RPBE run on Mn-doped (20-21)[1-210] symmetric tilt GB in hcp Ru, one solute atom per 0.72 nm² (remark: the same calculation in r2SCAN missed its lab check) finished: energy change on moving the solute from a substitutional site in bulk Ru to the most stable segregation site = -0.22 eV